Computed values

HSE06-D3//r2SCAN+rVV10 predicts that atomic N adsorbed on α-cristobalite SiO2(101) with 4.9 F per nm² (coverage 0.61 per nm²) (remark: not checked against measurements; at best metastable, as a reacted form is lower in r2SCAN+rVV10; a bond of the surface opens) has an adsorption energy, defined as E(adsorbate/surface) − E(surface) − E(free adsorbate) of -0.21 eV and an E_ads (vs. ½ N2) of 4.70 eV.
LC-ωPBE-D3(BJ)/SMD//B3LYP-D4 gives the breaking of the silicon-silicon bond in Si(SiH3)F2-SiH3 (a molecular model of silicon) by H3PO4 under aqueous conditions (3 further explicit waters, etchant at 1 mol/L, associative path) (remark: this method missed its lab check; in ωB97M-V/SMD it lies below a neighboring minimum, so is no barrier from that side; the vibrations don't confirm a saddle) a free energy of the Si–O bond-forming transition state TS1 relative to the isolated reactants at 25 °C of 16.6 kJ/mol.
RPBE//rev-vdW-DF2 predicts that the reaction CH3C(CH)OH* → CH3C(C)OH* + H* on Ir(111) (remark: not checked against measurements) has a surface reaction energy ΔE, each adsorbate in its own cell of -0.76 eV.
RPBE ΔSCF on r2SCAN+rVV10 geometries predicts that a Sn atom (bonded to 4 N, and to 2 O of the surface) of intact adsorbed Sn(NMe2)4 on Mo(110), with half a layer of O in threefold hollows (2×1) (coverage 0.89 per nm²) (remark: its lab check passed, but had no case like this; its calibration, in a metal, may not carry over) has a Sn 3d5/2 BE (vs. EF, one-point calibration to experiment) of 486.05 eV.
ωB97M-V//r2SCAN+rVV10 gives the reaction O-H* + HfCp(NMe2)3 → O-Hf(C5H5)(NMe2)2* + HNMe2 (HfCp(NMe2)3 = (cyclopentadienyl)tris(dimethylamido)hafnium) at a full inhibitor layer of pyrrole (bound by pyrrole + OH* → C4H4N* + H2O; 3.3 per nm²), less one molecule per cell, on OH-terminated amorphous HfO2 (6.7 OH nm⁻²) (1.19 nm² cell) (remark: not checked against measurements; one patch of a glass that a learned potential made; the separated products may be too high) a reaction energy from the separated reactants to the separated products of -1.32 eV.
r2SCAN+rVV10 on r2SCAN geometries gives the recoil ejection of CuCl from the surface of copper (111) (clean starting surface, added chlorine coverage 4.6 nm⁻²) (kick along the outward normal to the group CuCl as a whole with ligands that it shared with its neighbours, which has 9 Cu-Cu and 2 Cl-Cu bonds to the surface and whose Cu lies 1.82 Å below the highest atom, 0.66 nm² cell at 0 K) (remark: the same calculation in r2SCAN missed its lab check on differences between elements' cohesive energies) a frozen-fragment dissociation energy for loss of neutral CuCl of 5.28 eV.
r2SCAN ΔSCF on HSE06 geometries gives an O atom (bonded to 1 H at 0.98 Å, 1 Zn at 1.95 Å and 1 In at 2.16 Å; bonded to the added H; 4.1 Å into the amorphous In3GaZn2O8 from the interface) at an O vacancy with added 2 H (charge +2; 6.0 Å into the amorphous In3GaZn2O8 from the interface) in a stack of amorphous Al2O3 on amorphous In3GaZn2O8 (remark: atoms' shifts narrowly missed their lab check; one small model of the interface; includes a wider rearrangement of the stack; the passivant doesn't stay bonded at the defect) an O 1s binding energy shift relative to the average inside the defect-free amorphous In3GaZn2O8 of 1.90 eV.
ωB97M-V//ωB97X-D3(BJ) gives the gas-phase dissociation MoHF5 → MoF5 + H (remark: not checked against measurements) a ΔE_diss(0 K) of 1.06 eV.
ωB97M-V//ωB97X-D3(BJ) gives the gas-phase dissociation Se(NMe2)(OH)⁺ → Se(NMe2)⁺ + OH (remark: not checked against measurements) an E_diss at 0 K of 2.57 eV.
DFT-r2SCAN predicts that the Σ49 (9-14)[11-2] symmetric tilt grain boundary in bcc Ta (remark: not checked against measurements; may depend on the cell's size) has a separation energy per unit area with respect to the crystal's relaxed free surfaces of 4.24 J/m².
rev-vdW-DF2 gives the band of the antisymmetric C-H stretch of CH3 bonded to N (the lower in wavenumber of 2 such; one mode per cell) at the reacting site after the step Hf(NEtMe)4 → Hf(NEtMe)3* + NEtMe* on p(2×2) asymmetric-dimer phase of bare Si(100) (1.2 nm² cell) (remark: the product may have lower forms) a harmonic frequency of 2922 cm⁻¹.
r2SCAN-D4//ωB97X-D3(BJ) gives the gas-phase dissociative ionization e⁻ + nOctSH → CH3CH2CH2CH2CH2CH2CH2 + CH2SH⁺ + 2 e⁻ (parent molecule: 1-octanethiol) (remark: not checked against measurements) a 0 K thermochemical threshold energy of 10.86 eV.
B2GP-PLYP-D3(BJ)//ωB97X-D3(BJ) predicts that gaseous Sb4 (name: tetraantimony) (remark: not checked against measurements; spin-contaminated) has a VDE (anion) of 1.46 eV.
ωB97M-V//ωB97X-D3(BJ) predicts that the gas-phase dissociative electron attachment e⁻ + Ge(NH2)4 → Ge(NH2)3⁻ + NH2 (remark: not checked against measurements) has a 0 K thermochemical threshold energy of 2.23 eV.
r2SCAN+rVV10 gives the Ti-site Mg dopant at a head-to-tail 90° domain wall on the (101) plane of tetragonal PbTiO3 (charge -2, defect at (0.5, 0.5, 0.5) of the non-polar parent's cell, one defect per 89 Å² of wall) (remark: not checked against measurements; the periodic cell distorts the wall's potential step; uncorrected for its images' field, which can attract the wall) a defect–domain-wall binding energy (positive = attractive) of 0.155 eV and an unsigned energy difference of the defect between the two domains of 0.001 eV.
DFT-r2SCAN predicts that antisite Mo on the Al sublattice (Mo_Al) in Al8Mo3 in C2/m, No. 12 (the 4i Al site whose nearest neighbor is Al at 2.68 Å, cell with β = 101°) has a relaxation volume in a 220-site supercell of 3.6 Å^3, a separation between the defect atom and its nearest Mo neighbour of 2.58 Å and an off-center displacement of the Mo defect atom of 0.34 Å.